Simulation summary

When a La vacancy in A-La2O3 (charge -2, spin 1/2, about Cs symmetry, nucleus: La with 7 O at 2.30 to 2.96 Å, 2.86 Å from the atom with the most spin, mean of 2 alike) is calculated with DFT-HSE06 (remark: this charge is never the stable one; the state is in doubt; the isotropic part lacks core polarization), the isotropic HFCC for lanthanum-139 is -24.9 MHz and the ¹³⁹La dipolar hyperfine term A_dip (A∥ = A_iso + 2A_dip) is -2.13 MHz.
We ran DD-PBE0 on HSE06 geometries on the H–La complex (H_i–La_Hf) in monoclinic HfO2 (No. 14) (charge +1, spin 1/2, about C1 symmetry, nucleus: La with 7 O at 2.28 to 2.45 Å and 1 H at 2.85 Å, part of the defect, 2.34 Å from the atom with the most spin) (remark: the isotropic part lacks core polarization) and found that its isotropic HFCC for lanthanum-139 is 124 MHz and its ¹³⁹La dipolar hyperfine term A_dip (A∥ = A_iso + 2A_dip) is 40.7 MHz.